Simulation summary

DFT-HSE06 predicts that La$_{2}$Rh$_{3}$Zn in R$\bar{3}$m, rhombohedral has an electronic density of states near the Fermi level (within about 0.2 eV) of 0.368 states/eV per atom.

DFT-HSE06 predicts that Ba$_{2}$CoZnN in P4/mmm, tetragonal has an electronic density of states near the Fermi level (within about 0.2 eV) of 0.498 states/eV per atom, a G$_{VRH}$ of 27.88 GPa, a modulus of elasticity (Hill average) of 71.55 GPa, a second-order elastic constant C$_{11}$ of 91.60 GPa, a second-order elastic constant C$_{12}$ of 21.25 GPa and a second-order elastic constant C$_{13}$ of 18.39 GPa.